Simulation summary

gallium nitride, Zn–Be defect pair (Zn_{Ga}–Be_{Ga}), charge -1, spin 1/2, about C1 symmetry, nucleus: Ga with 4 N at 1.94 to 1.95 Å, 1.95 Å from the atom with the most spin by DD-PBE0 on HSE06 geometries -> ⁶⁹Ga quadrupole coupling constant 6.53 MHz, site spin magnetisation (Voronoi-cell integration) -0.004 electrons
beta-gallium oxide in C2/m, Ca substituting for Ga (Ca_{Ga}), charge +1, spin 1, on the Ga site with 6 O at a mean 2.00 Å, about C1 symmetry, nucleus: Ga with 4 O at 1.81 to 1.91 Å, 1.91 Å from the atom with the most spin by PBEsol on HSE06 geometries -> ⁶⁹Ga quadrupole coupling constant 28.9 MHz, site spin magnetisation (Voronoi-cell integration) -0.003 electrons